Computed values

When an O atom (bonded to 1 Ti at 2.23 Å and 4 Hf at 2.27 to 2.52 Å; 2.2 Å into the amorphous HfO2 from the electrode's outer plane) in a stack of amorphous HfO2 between TiN(001) electrodes is calculated with LAK ΔSCF on r2SCAN geometries (remark: atoms' shifts narrowly missed their lab check; one small model of the interface; the stack has a lower, rebuilt form; the shift's zero is unsure by a few tenths of an eV), the ΔEB(O 1s) relative to the a-HfO₂ average taken 3–5.5 Å from the metal electrode is -0.11 eV.

When rock salt AlN with Zn on 8.33% of the cation sites and Si on 8.33% of the cation sites (stress-free, one quasi-random Al40Zn4Si4N48 cell) is calculated with HSE06 on r2SCAN+rVV10 geometries (remark: not checked against measurements), the valence-band-edge shift from the wurtzite phase, referenced to the anions is 0.35 eV and the ΔCBM vs. wurtzite, anion alignment is 0.55 eV.

When the reaction [C4H10O3Si]H* + MoO2Cl2 → [C4H10O3Si]MoO2Cl* + HCl at a full inhibitor layer of butyltrihydroxysilane (bound by Si(nBu)(OH)3 + OH* → SiC4H11O3* + H2O; 3.6 per nm²), less one molecule per cell, on non-crystalline Al₂O₃ with 7.2 surface OH groups per square nanometer (1.11 nm² cell, gas at 10 Pa) is calculated with transition-state theory on r2SCAN+rVV10 (remark: not checked against measurements; an unconfirmed saddle; one patch of a glass that a learned potential made; the reference layer relaxed to a lower form; the separated products may be too high; the slab has a lower form; with estimated vibrations), the log10(net TOF / s⁻¹) at 250 °C, without competing reactions is -1.2, the log10(net TOF / s⁻¹) at 400 °C, without competing reactions is -1.0 and the log10(net TOF / s⁻¹) at 550 °C, without competing reactions is -0.8.

When the TaCl₂⁺ + H + 2e⁻ channel in electron ionization of gaseous TaHCl₂ is calculated with CCSD(T)//ωB97X-D3(BJ) (remark: not checked against measurements), the 0 K thermochemical threshold energy is 10.87 eV.